Calculated properties

compound; symmetry; functional; density of states within about 0.4 eV of the Fermi energy [states/eV per atom]
ordered PtSSe0.6Te0.4; P3m1, No. 156; r2SCAN; 0.248